Computed values

orthorhombic ZnBeSeTe in Pmm2, biaxial ε∥ = +2.4%, (100) plane by revPBE+D3(BJ) → calculated band gap 1.27 eV
hexagonal AlTa6SiC4 in P-6m2 by PET-OMAD-S (machine-learned potential) → shear modulus (Hill average) 117.0 GPa, Young's modulus (Hill average) 298.6 GPa, elastic constant C11 339.5 GPa, elastic constant C12 127.0 GPa, elastic constant C13 184.0 GPa, elastic constant C33 339.2 GPa
orthorhombic Zr2BaSrO6 in Pmm2 by PBEsol (remark: doubtful) → hole mass (harmonic mean over directions) 1.315 m_e
monoclinic ZnMnBr4 in P2/m by rev-vdW-DF2 → energy of formation -1.01 eV per atom
hexagonal FeHfGe in P-62m by SevenNet-0 (machine-learned potential) → energy of formation -0.60 eV per atom
orthorhombic NiPt2Ge2 in Amm2 by PBE → energy of formation -0.37 eV per atom
Li5SbO5 in C2/m, +3% uniaxial strain along [001], other dimensions held by PBEsol (remark: doubtful) → hole mass (harmonic mean over directions) 2.178 m_e
zinc-blende CdTe, in the unit cell of HgTe by PBEsol → mean electron mass 0.05 electron masses [measured: unstrained CdTe (cubic, F-43m): electron mass 0.096 m_e]
L12 Ag3Au in Pm-3m, in the unit cell of MgAg3 by CHGNet 0.3.0 (machine-learned potential) → bulk modulus 79 GPa
tetragonal SnCdO2 in P4/nmm by PBE+D3(BJ) → volume 16.2 Å³ per atom
calcite-type GaBO3, (0001) biaxial strain, ε∥ = +3%, ε⊥ = 0 by PBE → calculated smallest direct gap 3.010 eV
trigonal Pb2Ag5O6 in P-31m, +4.5% shear, axes [0001] and [11-20] by PBE → density of states within about 0.4 eV of the Fermi level 0.103 states/eV per atom